DFT results

WC gives Co₅Zr (P6/mmm) (remark: doubtful: it includes the strain energy of another functional's geometry) a formation energy from the elements of -0.13 eV/atom.
SevenNet-l3i5 (machine-learned potential) gives LiO (Fm3̄m) a formation energy from the elements of -1.01 eV/atom. In experiments on Li2O2 (P63/mmc), the formation enthalpy is -151.2 kcal/mol (298 K).
PBEsol predicts that HgSn₂PbTe₄ (Imma) (Imma order with 62% unlike pairs) has a formation energy from the elements of -0.23 eV/atom.
PBEsol gives In₃S₄ (Fd3̄m) a formation energy from the elements of -0.54 eV/atom.
HSE06 predicts that AlHg₂LiSe₄ (I4̄) has a formation energy from the elements of -0.77 eV/atom.
PBEsol gives ZrGeO4 (I-4m2) a formation energy from the elements of -2.50 eV/atom.
r²SCAN predicts that Sn₂SeTe (Pmn2₁) (remark: doubtful: it includes the strain energy of another functional's geometry) has a formation energy from the elements of -0.34 eV/atom.
PET-MAD-S 1.6 (machine-learned potential) predicts that AlGa₂InSb₄ (P4̄2m) has a formation energy from the elements of -0.23 eV/atom.
r²SCAN predicts that Au₂Mo₃V (P1) has a formation energy from the elements of 0.12 eV/atom.
HSE06 predicts that GaBNAs (Pmm2) (remark: doubtful: it includes the strain energy of another functional's geometry) has a formation energy from the elements of -0.04 eV/atom.
RPA@r2SCAN gives Cr3Ni (Cmmm) a formation energy from the elements of 0.04 eV/atom.
PBEsol gives ZrCaN₂ (I4₁/amd) a formation energy from the elements of -1.61 eV/atom.
AM05 gives ZnCoSc (Imma) (remark: doubtful: it includes the strain energy of another functional's geometry) a formation energy from the elements of -0.32 eV/atom.
PBEsol predicts that HfCu₂Cs₂Se₄ (C2) (remark: doubtful: it relaxed to a cell whose proportions differ from the given one's by over 8%) has a formation energy from the elements of -0.86 eV/atom.
PBEsol gives Al₇P₃AsSb₃ (Imm2) a formation energy from the elements of -0.12 eV/atom.
optB88-vdW gives Cu₆Ni (R3̄) (remark: doubtful: it includes the strain energy of another functional's geometry) a formation energy from the elements of 0.01 eV/atom.
LDA gives Sn₃STe₂ (Cm) (remark: doubtful: it includes the strain energy of another functional's geometry) a formation energy from the elements of -0.31 eV/atom.
PBEsol predicts that HgZn₃Se₄ (Pmm2) has a formation energy from the elements of -0.54 eV/atom.
PBEsol gives GaAgSe₂ (Aem2) a formation energy from the elements of -0.37 eV/atom. Experiment gives GaAgSe2 (I-42d) a formation enthalpy of -239.4 kJ/mol (298 K, EMF).
HSE06 predicts that In₂Au₃Pd₂Ni₂ (P1) (P1 order) (remark: doubtful: it includes the strain energy of another functional's geometry) has a formation energy from the elements of -0.26 eV/atom.
LDA gives SnV₃O₈ (P2) (remark: doubtful: it includes the strain energy of another functional's geometry) a formation energy from the elements of -2.56 eV/atom.
r²SCAN gives Ni₈Ge (I4/mmm) a formation energy from the elements of -0.08 eV/atom.
r²SCAN gives GaPtTi₄ (I422) a formation energy from the elements of -0.50 eV/atom.
r²SCAN predicts that HgMn3Se3Te (P3m1) (remark: not the ground state) has a formation energy from the elements of -0.68 eV/atom.